Computed values

Ca3Ni2Ga3 [Cmcm, No. 63] was studied in r2SCAN, where its energy of formation equals -0.46 eV per atom.
Within r2SCAN, the (1 0 5) face of Tb5Zn4In [P4/mmm, No. 123] is found to have a surface energy of 1.10 J/m².
Within r2SCAN+rVV10, Bi2SbTe [R-3m] is found to have a density of 8.57 g/cm³, an energy above competing phases of 84 meV/atom, a cohesive energy of 2.64 eV/atom and a states at Fermi level of 0.73 per eV per atom.
spiroffite (Mn2Te3O8) was studied in r2SCAN, where its density equals 5.06 g/cm³, its energy above competing phases equals 25 meV/atom and its cohesive energy equals 4.17 eV/atom.
Within r2SCAN, Ba7ZnW8O32 [P1, No. 1] is found to have a volume of 16.5 Å³ per atom.
Within r2SCAN+rVV10, ZrTe5 [Cmcm, No. 63] is found to have an exfoliation energy of 16.7 meV/Å² and an exfoliation energy without the dispersion term of 3.64 meV/Å².
Sc4AsSe3 [I4/mmm, No. 139] was studied in r2SCAN, where its energy of formation equals -1.79 eV per atom.
Zr2NbC2 [C2/m, No. 12] was studied in r2SCAN, where its energy of formation equals -0.82 eV per atom.
Within r2SCAN, Ba8AgZn7(CO3)8F16 [P-6, No. 174] is found to have a bulk modulus of 70 GPa.
Within r2SCAN, Ba7VW8O32 [P1, No. 1] is found to have a shear modulus of 25 GPa and a Young's modulus of 65 GPa.
The (1 1 1) face of L12 VPd3 was studied in r2SCAN, where its work function equals 4.70 eV.
Within RPBE, the (010) surface of Ba2PdGe3 [Fmmm] (slab: large) is found to have an adsorption energy of H by RPBE of -0.21 eV, an adsorption energy of N by RPBE of -0.03 eV and an adsorption energy of H less that of N by RPBE of -0.187 eV.
Within r2SCAN, Zr4NbN4 [I4/m] is found to have a density of 7.29 g/cm³, an energy above competing phases of 56 meV/atom, a cohesive energy of 7.05 eV/atom and a states at Fermi level of 0.33 per eV per atom.
Within r2SCAN+rVV10, In5P3Te3 [Pmm2] is found to have a bulk modulus of 46 GPa.
Within PBE0, Mg8Sc15AlO32 [R-3m] is found to have a density of 3.55 g/cm³ and an energy above competing phases of 45 meV/atom.
InAl2N3 [Cmc21, No. 36] was studied in DD-r2SCANH with spin-orbit coupling, where its excess of the least direct gap over the band gap by DD-r2SCANH equals 0.00 eV.
Within r2SCAN+rVV10, CdI2-type TiTe2 is found to have a shear modulus of 21 GPa and a Young's modulus of 50 GPa.
The (1 0 1) face of Zr2Co3Si5 [Ibam, No. 72] was studied in r2SCAN, where its surface energy equals 1.73 J/m².
Within r2SCAN, under hydrostatic pressure, BiScO4 [P2/c, No. 13] is found to have a bulk modulus under hydrostatic pressure of 150 GPa.
Within r2SCAN, CsLi7(P2O7)2 [P-1] is found to have a bulk modulus of 57 GPa.
BaMg2O3 [C2/m, No. 12] was studied in r2SCAN, where its shear modulus equals 38 GPa and its Young's modulus equals 98 GPa.
The (001) surface of Cs3Hg4 [Immm] was studied in RPBE (remark: relaxed again to a b axis 12% longer than its try's), where its adsorption energy of N by RPBE equals 2.54 eV.
Within r2SCAN, Tl3TaSe4 [I-43m, No. 217] (remark: no self-trapped carrier was found) is found to have a hole self-trapping energy of 0.00 eV.
Within r2SCAN+rVV10, the (10-10) face of La3AgSiS7 [P63, No. 173] is found to have a surface energy of 0.79 J/m².
Within r2SCAN, YCuW2O8 [P2/c, No. 13] is found to have a net moment of 0.00 μB per atom.
Within r2SCAN+rVV10, the (0 1 3) face of La2Te2S [Pnma, No. 62] is found to have a surface energy of 0.69 J/m².
Within r2SCAN, against HSE06's band edges, As on O's site in Ba2V2O7 [P-1] is found to have a peak of the defect's emission of 2.86 eV and a defect's classical barrier to capture of 2.59 eV.
The neutral Hg vacancy (VHg) in ordered Mg0.2Hg0.8Te [I-4m2, No. 119] (Hg-rich conditions) was studied in r2SCAN+rVV10, where its defect formation energy equals 1.17 eV.
Within DD-r2SCANH with spin-orbit coupling, LaCuW2O8 [P-1, No. 2] is found to have a computed band gap of 3.07 eV.
SrInBi [P4/nmm, No. 129] was studied in r2SCAN+rVV10, where its density equals 6.33 g/cm³, its energy above competing phases equals 149 meV/atom, its cohesive energy equals 2.96 eV/atom and its states at Fermi level equals 0.38 per eV per atom.
VCo2Ni [P4/mmm] was studied in r2SCAN, where its net moment equals 0.22 μB per atom.
Within r2SCAN+rVV10, C3O2S2F4 [P21/c, No. 14] is found to have a computed least direct gap of 3.95 eV.